r2SCAN meta-GGA predicts that a Ga atom (bonded to 4 O; 3.15 Å from the defect) at interstitial H (charge +1; as a hydroxyl; nearest metals Ga at 2.4 Å, Ga at 2.5 Å, Ga at 2.6 Å, In at 2.8 Å and Ga at 2.8 Å) in amorphous In-Ga-O with In:Ga = 1:5 (remark: not checked against measurements; a learned potential made the glass; without the cell's charged background, about 0.2 eV higher per unit of positive charge; with the core hole its sign may differ) has an initial-state ΔBE(Ga 1s) vs. the Ga mean in the defect-free film of -0.17 eV and a ΔE_B(Ga 1s, initial state) with respect to the same site in the defect-free cell of 0.10 eV.

r2SCAN meta-GGA predicts that a Ga atom (bonded to 4 O; 2.22 Å from the defect) at interstitial H (charge -1; as a hydroxyl; nearest metals Ga at 2.2 Å, Zn at 2.4 Å, Zn at 2.5 Å, Ga at 2.5 Å and Zn at 2.6 Å) in amorphous In-Ga-Zn oxide (In:Ga:Zn = 1:2:1) (remark: not checked against measurements; a learned potential made the glass; metals trap two of the electrons, and in HSE06 such forms are almost never as stable as charge +1; includes a lasting rearrangement of the glass; without the cell's charged background, about 0.2 eV higher per unit of positive charge; with the core hole its sign may differ) has an initial-state ΔBE(Ga 1s) vs. the Ga mean in the defect-free film of 0.02 eV and a ΔE_B(Ga 1s, initial state) with respect to the same site in the defect-free cell of 0.02 eV.

r2SCAN meta-GGA gives a Ga atom (bonded to 4 O; to 5 O without the defect; 2.17 Å from the defect) at an O vacancy (charge +2; the missing O was bonded to 1 In, 1 Ga and 2 Zn; nearest metals Ga at 2.2 Å, Zn at 2.2 Å, Zn at 2.3 Å, In at 2.5 Å and Zn at 2.9 Å) in amorphous In-Ga-Zn oxide (In:Ga:Zn = 1:3:6) (remark: not checked against measurements; a learned potential made the glass; without the cell's charged background, about 0.2 eV higher per unit of positive charge; with the core hole its sign may differ) an initial-state ΔBE(Ga 1s) vs. the Ga mean in the defect-free film of 0.10 eV and a ΔE_B(Ga 1s, initial state) with respect to the same site in the defect-free cell of 0.16 eV.

r2SCAN meta-GGA gives a Ga atom (bonded to 4 O; 2.48 Å from the defect) at interstitial H (charge -1; as a hydroxyl; nearest metals Ga at 2.4 Å, Ga at 2.5 Å, Ga at 2.5 Å, Ga at 2.6 Å and Zn at 2.6 Å) in amorphous Ga-Zn-O with Ga:Zn = 5:1 (remark: not checked against measurements; a learned potential made the glass; metals trap two of the electrons; includes a lasting rearrangement of the glass; without the cell's charged background, about 0.2 eV higher per unit of positive charge; with the core hole its sign may differ) an initial-state ΔBE(Ga 1s) vs. the Ga mean in the defect-free film of -0.12 eV and a ΔE_B(Ga 1s, initial state) with respect to the same site in the defect-free cell of 0.23 eV.

r2SCAN meta-GGA predicts that a Ga atom (bonded to 4 O; to 5 O without the defect; 3.63 Å from the defect) at interstitial H (charge -1; as H on metal; nearest metals Zn at 1.6 Å, In at 1.9 Å, Zn at 2.5 Å, Ga at 3.5 Å and Ga at 3.5 Å) in InGaZnO4 (amorphous) (remark: not checked against measurements; a learned potential made the glass; usually not the lowest form at this charge; without the cell's charged background, about 0.2 eV higher per unit of positive charge; with the core hole its sign may differ) has an initial-state ΔBE(Ga 1s) vs. the Ga mean in the defect-free film of 0.04 eV and a ΔE_B(Ga 1s, initial state) with respect to the same site in the defect-free cell of -0.07 eV.

r2SCAN meta-GGA gives a Ga atom (bonded to 4 O; 3.44 Å from the defect) at an O vacancy holding one H (charge +1; as H on metal; the missing O was bonded to 2 In and 1 Zn; nearest metals In at 2.1 Å, Zn at 2.5 Å, Zn at 2.6 Å, In at 2.7 Å and Zn at 3.2 Å) in amorphous multicomponent oxide with In, Ga and Zn cations in a mole ratio of 2:1:2 (remark: not checked against measurements; a learned potential made the glass; without the cell's charged background, about 0.2 eV higher per unit of positive charge; with the core hole its sign may differ) an initial-state ΔBE(Ga 1s) vs. the Ga mean in the defect-free film of 0.04 eV and a ΔE_B(Ga 1s, initial state) with respect to the same site in the defect-free cell of -0.05 eV.

r2SCAN meta-GGA gives a Ga atom (bonded to 4 O; 3.98 Å from the defect) at an O vacancy (charge 0; the missing O was bonded to 4 Zn; nearest metals Zn at 1.4 Å, Zn at 1.4 Å, Zn at 1.7 Å, Zn at 3.1 Å and Zn at 3.4 Å) in amorphous Ga-Zn-O with Ga:Zn = 1:2 (remark: not checked against measurements; a learned potential made the glass; with the core hole its sign may differ) an initial-state ΔBE(Ga 1s) vs. the Ga mean in the defect-free film of -0.05 eV and a ΔE_B(Ga 1s, initial state) with respect to the same site in the defect-free cell of -0.14 eV.

r2SCAN meta-GGA predicts that a Ga atom (bonded to 4 O; 3.31 Å from the defect) at an O vacancy (charge +2; the missing O was bonded to 3 Ga; nearest metals Ga at 1.6 Å, Ga at 2.3 Å, Ga at 3.0 Å, Ga at 3.2 Å and Ga at 3.3 Å) in amorphous multicomponent oxide with In, Ga and Zn cations in a mole ratio of 1:4:1 (remark: not checked against measurements; a learned potential made the glass; includes a lasting rearrangement of the glass; without the cell's charged background, about 0.2 eV higher per unit of positive charge; with the core hole its sign may differ) has an initial-state ΔBE(Ga 1s) vs. the Ga mean in the defect-free film of 0.25 eV and a ΔE_B(Ga 1s, initial state) with respect to the same site in the defect-free cell of 0.01 eV.

r2SCAN meta-GGA predicts that a Ga atom (with a share of the trapped electrons; neighbours O at 1.89, 1.95 and 2.00 Å; nearest metal Ga at 2.48 Å; 1.83 Å from the defect) at an O vacancy holding one H (charge -1; as H on metal; the missing O was bonded to 3 Ga; nearest metals Ga at 1.5 Å, Ga at 1.8 Å, Ga at 2.2 Å, Ga at 3.3 Å and Ga at 3.4 Å) in Ga2O3 (amorphous) (remark: not checked against measurements; a learned potential made the glass; metals trap two of the electrons; without the cell's charged background, about 0.2 eV higher per unit of positive charge; with the core hole its sign may differ) has an initial-state ΔBE(Ga 1s) vs. the Ga mean in the defect-free film of -0.19 eV and a ΔE_B(Ga 1s, initial state) with respect to the same site in the defect-free cell of -0.45 eV.

r2SCAN meta-GGA predicts that a Ga atom (bonded to 4 O; 3.95 Å from the defect) (the lower in shift of 2 such) at interstitial H (charge -1; as a hydroxyl; nearest metals Ga at 2.5 Å, In at 2.7 Å, Ga at 3.1 Å, In at 3.2 Å and Ga at 3.2 Å) in amorphous In-Ga-O with In:Ga = 1:2 (remark: not checked against measurements; a learned potential made the glass; the structure isn't a minimum in HSE06; metals trap two of the electrons, and in HSE06 such forms are almost never as stable as charge +1; includes a lasting rearrangement of the glass; without the cell's charged background, about 0.2 eV higher per unit of positive charge; with the core hole its sign may differ) has an initial-state ΔBE(Ga 1s) vs. the Ga mean in the defect-free film of -0.20 eV and a ΔE_B(Ga 1s, initial state) with respect to the same site in the defect-free cell of 0.16 eV.

r2SCAN meta-GGA gives a Ga atom (bonded to 4 O; 3.36 Å from the defect) at an O vacancy with one H 4.4 Å away (charge +1; as H on metal; the missing O was bonded to 1 In and 2 Ga; the metals nearest to the vacant site are Ga at 2.1 Å, Ga at 2.5 Å, In at 2.7 Å, In at 3.1 Å and Ga at 3.2 Å) in amorphous In-Ga-O with In:Ga = 2:1 (remark: not checked against measurements; a learned potential made the glass; without the cell's charged background, about 0.2 eV higher per unit of positive charge; with the core hole its sign may differ) an initial-state ΔBE(Ga 1s) vs. the Ga mean in the defect-free film of 0.04 eV and a ΔE_B(Ga 1s, initial state) with respect to the same site in the defect-free cell of 0.14 eV.

r2SCAN meta-GGA gives a Ga atom (bonded to 4 O; 3.54 Å from the defect) at interstitial H (charge -1; as H on metal; nearest metals In at 1.8 Å, Zn at 2.1 Å, Ga at 2.7 Å, Zn at 3.1 Å and Ga at 3.5 Å) in amorphous In-Ga-Zn oxide (In:Ga:Zn = 3:2:1) (remark: not checked against measurements; a learned potential made the glass; usually not the lowest form at this charge; without the cell's charged background, about 0.2 eV higher per unit of positive charge; with the core hole its sign may differ) an initial-state ΔBE(Ga 1s) vs. the Ga mean in the defect-free film of -0.19 eV and a ΔE_B(Ga 1s, initial state) with respect to the same site in the defect-free cell of -0.34 eV.

r2SCAN meta-GGA gives a Ga atom (bonded to 4 O; 3.97 Å from the defect) at interstitial H (charge +1; as a hydroxyl; nearest metals Ga at 2.4 Å, Zn at 2.7 Å, Ga at 2.8 Å, Zn at 2.8 Å and Ga at 3.4 Å) in amorphous Ga-Zn-O with Ga:Zn = 1:1 (remark: not checked against measurements; a learned potential made the glass; without the cell's charged background, about 0.2 eV higher per unit of positive charge; with the core hole its sign may differ) an initial-state ΔBE(Ga 1s) vs. the Ga mean in the defect-free film of 0.22 eV and a ΔE_B(Ga 1s, initial state) with respect to the same site in the defect-free cell of 0.00 eV.

r2SCAN meta-GGA gives a Ga atom (bonded to 5 O; 3.46 Å from the defect) at an O vacancy holding two H (charge 0; as two H on metals; the missing O was bonded to 2 Ga and 2 Zn; nearest metals Zn at 1.7 Å, Ga at 2.0 Å, Ga at 2.2 Å, Zn at 2.4 Å and Zn at 3.5 Å) in amorphous Ga-Zn oxide (Ga:Zn = 2:1) (remark: not checked against measurements; a learned potential made the glass; with the core hole its sign may differ) an initial-state ΔBE(Ga 1s) vs. the Ga mean in the defect-free film of -0.27 eV and a ΔE_B(Ga 1s, initial state) with respect to the same site in the defect-free cell of 0.07 eV.

r2SCAN meta-GGA gives a Ga atom (bonded to 4 O; 1.93 Å from the defect) at an O vacancy (charge +2; the missing O was bonded to 1 In and 2 Ga; nearest metals Ga at 1.9 Å, In at 2.0 Å, Ga at 2.2 Å, In at 2.9 Å and Ga at 3.6 Å) in amorphous In-Ga-Zn oxide (In:Ga:Zn = 2:3:1) (remark: not checked against measurements; a learned potential made the glass; includes a lasting rearrangement of the glass; without the cell's charged background, about 0.2 eV higher per unit of positive charge; with the core hole its sign may differ) an initial-state ΔBE(Ga 1s) vs. the Ga mean in the defect-free film of 0.13 eV and a ΔE_B(Ga 1s, initial state) with respect to the same site in the defect-free cell of 0.27 eV.

r2SCAN meta-GGA predicts that a Ga atom (bonded to 5 O; 3.67 Å from the defect) at an O vacancy holding two H (charge +2; as one H on metal and a hydroxyl; the missing O was bonded to 2 In and 1 Ga; nearest metals Ga at 1.8 Å, In at 2.3 Å, In at 2.9 Å, In at 3.7 Å and Ga at 3.7 Å) in amorphous In-Ga-O with In:Ga = 1:1 (remark: not checked against measurements; a learned potential made the glass; without the cell's charged background, about 0.2 eV higher per unit of positive charge; with the core hole its sign may differ) has an initial-state ΔBE(Ga 1s) vs. the Ga mean in the defect-free film of 0.25 eV and a ΔE_B(Ga 1s, initial state) with respect to the same site in the defect-free cell of 0.37 eV.